Calculated properties

Q: What does AM05 give for YScAlN3 (P3m1) (remark: doubtful: the gap is so narrow that the bands may be inverted)?
A: The hole mass (harmonic mean over directions) is 0.417 m_e.